First-principles data

Within DFT (PBEsol), rhombohedral ordered Ga₀.₇₅Al₀.₂₅As₀.₅Sb₀.₅ in R3m, No. 160 (-2% uniaxial strain along [1-100]) is found to have an energy relative to the unstrained structure of 2.424 meV/atom and a uniaxial stress (+ tensile, − compressive) of -1.615 GPa.
rhombohedral ordered Hg₀.₄Zn₀.₆S₀.₄Te₀.₆ in R3m, No. 160 (-0.5% biaxial strain in the (10-10) plane) was studied in r2SCAN meta-GGA, where its energy relative to the unstrained structure equals 0.322 meV/atom and its avg. in-plane stress (+ = tension) equals -0.403 GPa.
orthorhombic VNbO₅ in Pmn2₁, No. 31 (+1.6% biaxial strain in the (001) plane) was studied in DFT (PBEsol), where its energy relative to the unstrained structure equals 3.406 meV/atom and its avg. in-plane stress (+ = tension) equals 2.533 GPa.
orthorhombic PbBa₂F₆ in Immm, No. 71 (-0.8% biaxial strain in the (010) plane) was studied in r2SCAN meta-GGA, where its energy relative to the unstrained structure equals 0.752 meV/atom and its avg. in-plane stress (+ = tension) equals -0.802 GPa.
rhombohedral Al₃B₂As₅ in R3m, No. 160 (+2.4% biaxial strain in the (10-10) plane) was studied in MS0, where its energy relative to the unstrained structure equals 13.98 meV/atom and its avg. in-plane stress (+ = tension) equals 4.700 GPa.
Within CHGNet 0.3.0 (machine-learned potential), γ′-Ni₄N (+2.4% biaxial strain in the (001) plane) is found to have an energy relative to the unstrained structure of 9.673 meV/atom and an avg. in-plane stress (+ = tension) of 6.691 GPa.
Within PET-OMat-S (machine-learned potential), monoclinic GaIn₂Y₆P₃ in C2/m, No. 12 (+0.5% biaxial strain in the (010) plane) is found to have an energy relative to the unstrained structure of 0.410 meV/atom and an avg. in-plane stress (+ = tension) of 0.519 GPa.
Within optB86b-vdW, GaAlB2N4 in Amm2 (-0.75% biaxial strain in the (001) plane) is found to have an energy relative to the unstrained structure of 1.514 meV/atom and an avg. in-plane stress (+ = tension) of -3.620 GPa.